First-principles data

trigonal HgInSeCl in P3m1 by r2SCAN+rVV10 → electric field gradient (EFG) Vzz at chlorine nuclei 19.5 ×10²¹ V/m², electric field gradient asymmetry η at the chlorine nucleus 0.00, absolute value of eQV_zz/h at the chlorine nucleus 38.4 MHz, frequency of the uppermost Cl NQR line 19.2 MHz
orthorhombic SrCa5Pd6 in Immm by DFT (r2SCAN) → electric field gradient (EFG) Vzz at strontium nuclei -0.41 ×10²¹ V/m², electric field gradient asymmetry η at the strontium nucleus 0.96, absolute value of eQV_zz/h at the strontium nucleus 3.03 MHz, frequency of the uppermost Sr NQR line 0.465 MHz
orthorhombic TaW2 in Fmmm by DFT (r2SCAN) → electric field gradient (EFG) Vzz at tantalum nuclei 8.70 ×10²¹ V/m², electric field gradient asymmetry η at the tantalum nucleus 0.14, absolute value of eQV_zz/h at the tantalum nucleus 667 MHz, frequency of the uppermost Ta NQR line 143 MHz, electric field gradient (EFG) Vzz at tungsten nuclei 2.45 ×10²¹ V/m², electric field gradient asymmetry η at the tungsten nucleus 0.99
orthorhombic NH4Sn(HPO4)F in Pnma by r2SCAN+rVV10 → electric field gradient (EFG) Vzz at nitrogen nuclei -0.46 ×10²¹ V/m², electric field gradient asymmetry η at the nitrogen nucleus 0.91, absolute value of eQV_zz/h at the nitrogen nucleus 0.225 MHz, frequency of the uppermost N NQR line 0.220 MHz, electric field gradient (EFG) Vzz at tin nuclei -26.0 ×10²¹ V/m², electric field gradient asymmetry η at the tin nucleus 0.06
tetragonal CrMn2InN in P4/mmm by DFT (r2SCAN) → electric field gradient (EFG) Vzz at chromium nuclei -5.04 ×10²¹ V/m², electric field gradient asymmetry η at the chromium nucleus 0.00, absolute value of eQV_zz/h at the chromium nucleus 18.3 MHz, frequency of the uppermost Cr NQR line 9.14 MHz, electric field gradient (EFG) Vzz at manganese nuclei -5.32 ×10²¹ V/m², electric field gradient asymmetry η at the manganese nucleus 0.41
tetragonal Sr2Pt4Sn3Bi in P-4m2 by DFT (r2SCAN) → electric field gradient (EFG) Vzz at strontium nuclei -1.05 ×10²¹ V/m², electric field gradient asymmetry η at the strontium nucleus 0.88, absolute value of eQV_zz/h at the strontium nucleus 7.73 MHz, frequency of the uppermost Sr NQR line 1.20 MHz, electric field gradient (EFG) Vzz at bismuth nuclei -33.7 ×10²¹ V/m², electric field gradient asymmetry η at the bismuth nucleus 0.00
orthorhombic ordered Ga0.5Al0.5Cl2 in Pnna by r2SCAN+rVV10 → electric field gradient (EFG) Vzz at gallium nuclei 0.57 ×10²¹ V/m², electric field gradient asymmetry η at the gallium nucleus 0.37, absolute value of eQV_zz/h at the gallium nucleus 2.37 MHz, frequency of the uppermost Ga NQR line 1.21 MHz, electric field gradient (EFG) Vzz at aluminum nuclei -0.59 ×10²¹ V/m², electric field gradient asymmetry η at the aluminum nucleus 0.35
rhombohedral Sc2AuSe in R-3m by DFT (r2SCAN) → electric field gradient (EFG) Vzz at scandium nuclei 0.09 ×10²¹ V/m², electric field gradient asymmetry η at the scandium nucleus 0.00, absolute value of eQV_zz/h at the scandium nucleus 0.480 MHz, frequency of the uppermost Sc NQR line 0.103 MHz, electric field gradient (EFG) Vzz at selenium nuclei 2.01 ×10²¹ V/m², electric field gradient asymmetry η at the selenium nucleus 0.00
rhombohedral AgSbS3 in R-3 by r2SCAN+rVV10 → electric field gradient (EFG) Vzz at sulfur nuclei -11.2 ×10²¹ V/m², electric field gradient asymmetry η at the sulfur nucleus 0.73, absolute value of eQV_zz/h at the sulfur nucleus 18.8 MHz, frequency of the uppermost S NQR line 10.2 MHz
rhombohedral Li2ScNpO6 in R3 by DFT (r2SCAN) → electric field gradient (EFG) Vzz at scandium nuclei -0.194 ×10²¹ V/m², electric field gradient asymmetry η at the scandium nucleus 0.00, absolute value of eQV_zz/h at the scandium nucleus 1.03 MHz, frequency of the uppermost Sc NQR line 0.221 MHz, electric field gradient (EFG) Vzz at neptunium nuclei -0.93 ×10²¹ V/m², electric field gradient asymmetry η at the neptunium nucleus 0.00
Mg2Rh2Ga in P4/mbm by DFT (r2SCAN) → electric field gradient (EFG) Vzz at magnesium nuclei 2.09 ×10²¹ V/m², electric field gradient asymmetry η at the magnesium nucleus 0.76, absolute value of eQV_zz/h at the magnesium nucleus 10.1 MHz, frequency of the uppermost Mg NQR line 2.76 MHz, electric field gradient (EFG) Vzz at rhodium nuclei 3.44 ×10²¹ V/m², electric field gradient asymmetry η at the rhodium nucleus 0.46
rhombohedral ScTlPo2 in R-3m by r2SCAN+rVV10 → electric field gradient (EFG) Vzz at polonium nuclei 8.44 ×10²¹ V/m², electric field gradient asymmetry η at the polonium nucleus 0.00